First-principles data

At the HSE06+D3(BJ) level, trigonal hafnium zirconium titanium oxide (HfZrTiO6) [P3m1] shows a cell volume per atom of 12.8 A^3/atom.